DFT-r2SCAN run on ScZnGaSn [Pmmm] finished: electrons per atom (filled shells, Ga 4p) = 2.4, band centre from the Fermi level (filled shells, Ga 4p) = -3.56 eV, electrons per atom (filled shells, Sn 5s) = 1.4, band centre from the Fermi level (filled shells, Sn 5s) = -7.92 eV, electrons per atom (filled shells, Sn 5p) = 3.0, band centre from the Fermi level (filled shells, Sn 5p) = -3.67 eV
r2SCAN+rVV10 run on C8H6Cl2HgN4 [P2/c] finished: electrons per atom (filled shells, Hg 5d) = 10, band centre from the valence band top (filled shells, Hg 5d) = -5.05 eV, electrons per atom (filled shells, C 2p) = 2.5, band centre from the valence band top (filled shells, C 2p) = -5.60 eV, electrons per atom (filled shells, N 2p) = 3.4, band centre from the valence band top (filled shells, N 2p) = -4.10 eV
r2SCAN+rVV10 run on LaEu2SnN [P4/mmm] finished: electrons per atom (filled shells, Eu 4f) = 6.8, band centre from the Fermi level (filled shells, Eu 4f) = -0.29 eV, electrons per atom (filled shells, Sn 5s) = 1.3, band centre from the Fermi level (filled shells, Sn 5s) = -6.92 eV, electrons per atom (filled shells, Sn 5p) = 3.0, band centre from the Fermi level (filled shells, Sn 5p) = -1.56 eV
DFT-r2SCAN run on SrAsF5 [Pbcm] finished: electrons per atom (filled shells, As 4s) = 1.6, band centre from the valence band top (filled shells, As 4s) = -6.58 eV, electrons per atom (filled shells, As 4p) = 1.3, band centre from the valence band top (filled shells, As 4p) = -4.34 eV, electrons per atom (filled shells, F 2p) = 5.6, band centre from the valence band top (filled shells, F 2p) = -3.26 eV